Calculated properties

Σ13 (510)[001] symmetric tilt grain boundary in CsCl-type RuAl / DFT-r2SCAN / minimum Al-Al internuclear distance 2.63 Å / minimum Al-Ru distance 2.48 Å / minimum Ru-Ru internuclear distance 2.33 Å
(44-5)/(-2-27) asymmetric tilt interface between two fcc Al grains in the Σ3 misorientation about [1-10] / DFT-r2SCAN / minimum Al-Al internuclear distance 2.69 Å
(112)[1-10] symmetric tilt grain boundary in θ-CuAl2 / DFT-r2SCAN (remark: may include another fault beside the boundary; a lower structure may exist) / minimum Al-Al internuclear distance 2.61 Å / minimum Al-Cu distance 2.39 Å / minimum Cu-Cu internuclear distance 2.39 Å